Calculated properties

The neutral Hg vacancy (4-fold site) in Hg2TeBr3 (P2_1/c, No. 14) (24-atom cell, from the pure elements) was studied in PET-OMat-S+D3(BJ) (machine-learned potential), where its defect formation energy equals 1.58 eV.
Within HSE06, a neutral Sb vacancy in AuSnSb2 (I-42d) (32-atom cell, from the pure elements) (remark: doubtful: it includes the strain energy of another functional's geometry) is found to have a defect formation energy of 1.95 eV.
The neutral In vacancy (site 1 of 7) in In7GaAsSb7 (P1, No. 1) (48-atom cell, from the pure elements) was studied in PBEsol, where its defect formation energy equals 2.05 eV.
Within PET-OMAD-S (machine-learned potential), the neutral Al vacancy (next to 6 Al and 6 Zr) in Zr2Ta2AlC3 (P3m1, No. 156) (48-atom cell, from the pure elements) is found to have a defect formation energy of 2.34 eV.
Within PBEsol, a neutral Al-on-Co antisite in CoCuAl2 (Fm-3m, No. 225) (32-atom cell, from the pure elements) is found to have a defect formation energy of 1.59 eV.
The neutral F vacancy in HfVF6 (Fm-3m, No. 225) (32-atom cell, from the pure elements) was studied in TM (remark: doubtful: it includes the strain energy of another functional's geometry), where its defect formation energy equals 6.59 eV.
The neutral Pd vacancy (site 1 of 5) in La3TiPd12 (P4/mmm, No. 123) (32-atom cell, from the pure elements) was studied in r2SCAN, where its defect formation energy equals 1.35 eV.
A neutral Nb-on-Te antisite (site 2 of 4) in NbW3Se4Te4 (Pm, No. 6) (24-atom cell, from the pure elements) was studied in rVV10, where its defect formation energy equals 2.51 eV.